First-principles data

Q: What does r2SCAN+U give for La3YFe4O12 (Pm, No. 6)?
A: The Y-site Vzz is -7.21 ×10²¹ V/m² and the Y-site field-gradient asymmetry parameter is 0.21.

Q: What does DFT-HSE06 give for Ra2CuV2F12 (P1, No. 1)?
A: The largest magnitude of the magnetisation integrated over one V-centred atomic sphere is 1.51 μ_B and the largest magnitude of the magnetisation integrated over one Cu-centred atomic sphere is 0.81 μ_B.

Task: estimate the r2SCAN+rVV10 result for La4GeSbTe2 (P2/m, No. 10).
Answer: 450 nm reflectance 33 %, 550 nm reflectance 33 %, 633 nm reflectance 30 % and 650 nm reflectance 30 %

Task: estimate the r2SCAN+rVV10 result for NaYSnCl6 (P-31c, No. 163).
Answer: calculated lowest direct energy gap with spin–orbit effects 3.56 eV

Task: estimate the r2SCAN+rVV10 result for Cs6OCl4 (R-3c, No. 167).
Answer: Cs-site Vzz -6.78 ×10²¹ V/m², Cs-site field-gradient asymmetry parameter 0.59, magnitude of CQ(Cs) 0.562 MHz, highest zero-field quadrupole resonance frequency of the Cs nuclei 0.116 MHz, O-site Vzz 0.134 ×10²¹ V/m² and O-site field-gradient asymmetry parameter 0.00

Q: What does DFT-r2SCAN give for RhPdP (Pnma)?
A: The absorption cross section per unit volume of a small sphere in water from 400 to 700 nm is 13 μm²/μm³ and the absorption cross section per unit volume of a small sphere in water from 700 to 1350 nm is 4.5 μm²/μm³.

Q: What does DFT-r2SCAN give for EuB6 (Pm-3m, No. 221)?
A: The real permittivity ε′ at 633 nm is 6.3 and the ε″(633 nm) is 2.5.

Q: What does DFT-r2SCAN give for hexagonal U2N3?
A: The interband ε2 at 0.5 eV is 35, the interband ε2 at 0.75 eV is 22, the interband ε2 at 1 eV is 12, the interband ε2 at 1.25 eV is 9.3, the interband ε2 at 1.5 eV is 7.9 and the interband ε2 at 2 eV is 3.9.

Q: What does r2SCAN+rVV10 shifted to the HSE06 gap give for Li3CeCl7 (Cm, No. 8)?
A: The calculated absorption onset relative to the band gap is 0.05 eV, the E_onset (direct absorption, α = 10/μm) is 2.82 eV, the 589 nm absorption coefficient due to k-conserving transitions is 0.00 per μm and the theoretical maximum power conversion efficiency of a 0.5 μm thick solar cell from direct absorption is 10.3 %.

Q: What does r2SCAN+rVV10 give for Ca2Ag3Cl8 (C2/m, No. 12)?
A: The Ca-site Vzz is -0.86 ×10²¹ V/m², the Ca-site field-gradient asymmetry parameter is 0.98, the magnitude of CQ(Ca) is 0.849 MHz and the highest zero-field quadrupole resonance frequency of the Ca nuclei is 0.163 MHz.

Task: estimate the DFT-HSE06 result for Mn3Sn3Te2O16 (Cm, No. 8).
Answer: largest magnitude of the magnetisation integrated over one Mn-centred atomic sphere 4.17 μ_B

Task: estimate the DFT-r2SCAN result for Pu3Al (Pm-3m).
Answer: 6d-projected electron count per Pu site in the occupied bands 2.2, DOS-weighted average of E − EF over occupied Pu 6d states -1.70 eV, 5f-projected electron count per Pu site in the occupied bands 5.4, DOS-weighted average of E − EF over occupied Pu 5f states -1.05 eV, 3p-projected electron count per Al site in the occupied bands 1.7 and DOS-weighted average of E − EF over occupied Al 3p states -1.35 eV

Task: estimate the r2SCAN+SOC result for BaBi2F12 (P1, No. 1).
Answer: valence-band spin splitting 13 meV, linear-in-k valence-band spin-splitting parameter 0.06 eV Å and conduction-electron spin splitting 0.00 meV

Task: estimate the DFT-r2SCAN result for Tm2ReB6 (Pbam, No. 55).
Answer: 450 nm reflectance 42 %, 550 nm reflectance 41 %, 633 nm reflectance 40 % and 650 nm reflectance 40 %

Q: What does DFT-r2SCAN give for Sc5GeTe4 (I4/m)?
A: The interband ε2 at 0.5 eV is 16, the interband ε2 at 0.75 eV is 9.1, the interband ε2 at 1 eV is 5.5, the interband ε2 at 1.25 eV is 5.1, the interband ε2 at 1.5 eV is 5.1 and the interband ε2 at 2 eV is 8.0.

Q: What does r2SCAN+rVV10 give for La5GaBi2 (Pbam)?
A: The La 5d projected DOS at the Fermi level (states/eV per La atom) is 1.06, the La 4f projected DOS at the Fermi level (states/eV per La atom) is 0.083, the Ga 4s projected DOS at the Fermi level (states/eV per Ga atom) is 0.030, the Ga 4p projected DOS at the Fermi level (states/eV per Ga atom) is 0.27, the Bi 6s projected DOS at the Fermi level (states/eV per Bi atom) is 0.006 and the Bi 6p projected DOS at the Fermi level (states/eV per Bi atom) is 0.083.

Q: What does DFT-r2SCAN give for CaRhAl (Pnma, No. 62)?
A: The ħω_p (intraband, unscreened) is 4.37 eV, the smallest eigenvalue of the unscreened plasma frequency tensor is 4.07 eV, the lowest-energy plasmon is 13.46 eV, the plasmonic FOM (−Re ε/Im ε) at 633 nm is 0.22, the fraction of incident sunlight absorbed by an opaque specimen is 37 % and the T_lum (film thickness 10 nm) is 24 %.

Q: What does DFT-HSE06 give for NaCu2NbS4 (Ama2)?
A: The calculated minimum vertical gap between the valence and conduction bands is 2.72 eV and the calculated band-gap energy (incl. SOC) is 2.68 eV.

Task: estimate the DFT-HSE06 result for CsC6HO4Cl2·2H2O (P21/c).
Answer: calculated minimum vertical gap between the valence and conduction bands 2.04 eV and calculated band-gap energy (incl. SOC) 2.04 eV

Task: estimate the DFT-r2SCAN result for Sm2MnGa6 (Fm-3m, No. 225).
Answer: Sm 5d projected DOS at the Fermi level (states/eV per Sm atom) 0.36, Mn 3d projected DOS at the Fermi level (states/eV per Mn atom) 0.36, Ga 4s projected DOS at the Fermi level (states/eV per Ga atom) 0.024 and Ga 4p projected DOS at the Fermi level (states/eV per Ga atom) 0.15

Q: What does DFT-r2SCAN give for YRh2IrC (P4/mmm, No. 123)?
A: The absorption cross section per unit volume of a small sphere in water from 400 to 700 nm is 11 μm²/μm³ and the absorption cross section per unit volume of a small sphere in water from 700 to 1350 nm is 3.7 μm²/μm³.

Task: estimate the DFT-HSE06 result for LaGaTe2 (P21/m).
Answer: calculated bandgap energy 1.52 eV

Task: estimate the DFT-r2SCAN result for Sr3GaAlSi2 (Imm2, No. 44).
Answer: nearest-neighbour bond length d(Ga–Al) 2.49 Å, nearest-neighbour bond length d(Ga–Si) 2.50 Å, nearest-neighbour bond length d(Al–Si) 2.51 Å, nearest-neighbour bond length d(Sr–Ga) 3.29 Å and nearest-neighbour bond length d(Sr–Si) 3.30 Å

Q: What does DFT-r2SCAN give for Cr2Rh6Ir (C2/m)?
A: The Cr 3d projected DOS at the Fermi level (states/eV per Cr atom) is 0.82, the Rh 4d projected DOS at the Fermi level (states/eV per Rh atom) is 0.87 and the Ir 5d projected DOS at the Fermi level (states/eV per Ir atom) is 0.78.

Q: What does r2SCAN+rVV10 give for YFe (P63/mmc)?
A: The net spin moment is 0.00 Bohr magnetons per atom.

Q: What does r2SCAN+rVV10 give for C26H40O2 (P-1, No. 2)?
A: The formation energy per atom is -0.17 eV/atom.

Task: estimate the r2SCAN+U result for TaV2O6 (P1, No. 1).
Answer: stiffness coefficient c45 8.8 GPa, stiffness coefficient c46 -1.2 GPa and stiffness coefficient c56 10.4 GPa

Q: What does DFT-r2SCAN give for LiSrPdAs2 (I-4m2, No. 119)?
A: The 4d-projected electron count per Pd site in the occupied bands is 9.4, the DOS-weighted average of E − EF over occupied Pd 4d states is -3.11 eV, the 4s-projected electron count per As site in the occupied bands is 1.7, the DOS-weighted average of E − EF over occupied As 4s states is -11.21 eV, the 4p-projected electron count per As site in the occupied bands is 4.1 and the DOS-weighted average of E − EF over occupied As 4p states is -3.19 eV.

Q: What does r2SCAN+rVV10 give for TaNbCTe2 (P3m1, No. 156)?
A: The absorption cross section per unit volume of a small sphere in water from 400 to 700 nm is 12 μm²/μm³ and the absorption cross section per unit volume of a small sphere in water from 700 to 1350 nm is 4.2 μm²/μm³.

Q: What does DFT-r2SCAN give for Nb4CrRu3 (P4/mmm)?
A: The absorption cross section per unit volume of a small sphere in water from 400 to 700 nm is 8.6 μm²/μm³ and the absorption cross section per unit volume of a small sphere in water from 700 to 1350 nm is 3.6 μm²/μm³.

Task: estimate the DFT-r2SCAN result for Sc5Rh6In (Cmmm, No. 65).
Answer: 3d-projected electron count per Sc site in the occupied bands 1.8, DOS-weighted average of E − EF over occupied Sc 3d states -2.73 eV, 4d-projected electron count per Rh site in the occupied bands 8.4, DOS-weighted average of E − EF over occupied Rh 4d states -2.86 eV, 5s-projected electron count per In site in the occupied bands 1.1 and DOS-weighted average of E − EF over occupied In 5s states -6.77 eV

Q: What does DFT-r2SCAN give for Ni3GaAl2 (P4/mmm, No. 123)?
A: The real permittivity ε′ at 633 nm is 1.3 and the ε″(633 nm) is 6.8.